First-principles data

Within GGA-PBEsol, the neutral Li vacancy in RbLi2YCl6 (R-3) (supercell size: 40 atoms, reference: pure elements) is found to have a formation enthalpy of 5.01 eV. Within r²SCAN, WPt (Pmma) is found to have an average DOS within approximately ±0.4 eV of the Fermi level of 0.554 states/eV per atom. Ba-site Sr in BaMg2Ga6 (Immm) (substitution level 1/4) was studied in r²SCAN, where its average DOS within approximately ±0.4 eV of the Fermi level equals 0.296 states/eV per atom. Within MGGAC, the (101) surface of Nb5Cr4Fe (P4/mmm) (12.0 Å film) is found to have a calculated bandgap energy of 0.00 eV. Within HISS, a (100)-oriented Ga5NAs4 surface (Imm2) (3.8 Å slab) (remark: doubtful: this k-mesh is coarse for a metal) is found to have an electron affinity (EA) of 3.41 eV. Within r2SCAN+D3(BJ), Cl substituting for Te in PtTe (R-3m) (1 in 14) is found to have an energy of substitution of 0.27 eV. Within r2SCAN+D3(BJ), aluminium niobate (I4_1md) is found to have a formation enthalpy of -3.06 eV/atom. A (110)-oriented film of Rh4Pt5 (around 12 Å thick, {100} surface in the parent cubic setting, substitutional Ni on the outermost Pt sites) was studied in GGA-PBEsol, where its mean NN distance equals 2.584 Å, its geometric thickness (center to center of the outermost atoms) equals 9.322 Å and its shortest interatomic distance between a substituted site and the remainder of the film equals 2.498 Å. Sc2Fe4SiGeC2 (Amm2) was studied in vdW-DF3-opt1, where its average DOS within approximately ±0.4 eV of the Fermi level equals 0.870 states/eV per atom. Within r2SCAN+rVV10, a (100)-oriented Ba2CrO3F surface (P4/nmm) (5.9 Å slab) (remark: doubtful: it includes the strain energy of another functional's geometry) is found to have a surface energy of 1.14 J m⁻². a (10-10)-oriented Sc2ZnAl3 surface (P6_3/mmc) (9.2 Å slab) was studied in r²SCAN, where its average DOS within approximately ±0.2 eV of the Fermi level equals 0.788 states/eV per atom. Within HSE, a (010)-oriented Cs2PbBrI3 surface (Immm) (9.3 Å slab) is found to have an electron affinity (EA) of 2.96 eV. Within GGA-PBEsol, a (010) film of FePd5 (about 11 Å thick, with Pt for the outermost Pd) is found to have a net magnetic moment μ of 0.82 μB per atom. A neutral interstitial H atom in Pb8S5Se3 (Pmm2) (supercell size: 32 atoms, reference: pure elements) was studied in r2SCAN+rVV10, where its formation enthalpy equals 1.35 eV. CsRbCuAuCl6 (I-4m2) was studied in HSE, where its median ħω of optical transitions equals 3.615 eV and its mixing energy relative to Cs2CuAuCl6 and Rb2CuAuCl6 in the I4/mmm structure equals 1.141 meV/atom. Within r²SCAN, Nb2MoWO10 (P-4m2) is found to have a formation enthalpy of -2.48 eV/atom.